Task: estimate the PBEsol result for ZnRh2Mo (space group I4/mmm).
Answer: enthalpy of formation -0.23 eV atom⁻¹

Q: What does rVV10 give for In6P4SbAs (space group Cm) (remark: doubtful: it includes the strain energy of another functional's geometry)?
A: The enthalpy of formation is -0.14 eV atom⁻¹.

Task: estimate the MACE-MPA-0 (machine-learned potential) result for InNiYSi2 (space group I-4m2).
Answer: enthalpy of formation -0.38 eV atom⁻¹

Task: estimate the HSE06 result for Ga4HgAs4Se (space group R3m).
Answer: enthalpy of formation -0.43 eV atom⁻¹

Q: What does PET-OMAD-S (machine-learned potential) give for InY3Mg2 (space group P-3m1)?
A: The enthalpy of formation is -0.28 eV atom⁻¹.

Task: estimate the rVV10 result for Co5Ir (space group C2/m) (remark: doubtful: it includes the strain energy of another functional's geometry).
Answer: enthalpy of formation 0.08 eV atom⁻¹

Task: estimate the MACE-MPA-0 (machine-learned potential) result for GaAgGeO4 (space group I-4).
Answer: enthalpy of formation -1.54 eV atom⁻¹

Task: estimate the PET-MAD-S 1.6 (machine-learned potential) result for Bi2SnZnK2 (space group P3m1).
Answer: enthalpy of formation -0.32 eV atom⁻¹